When In2Ga2As3P [R3m] is calculated with vdW-DF-cx (remark: doubtful: it includes the strain energy of another functional's geometry), the energy of mixing ΔE$_{mix}$ (reference states: InGaP$_2$ and InGaAs$_2$, both in space group R-3m) is 4.299 meV/atom.